First-principles data

BaAgBiSe3 (space group P2_1/m)
functional: r2SCAN+rVV10
compression modulus: 42 GPa

Hf3Si2 (space group P4/mbm)
functional: r2SCAN meta-GGA
formation energy from the elements: -0.8 eV/atom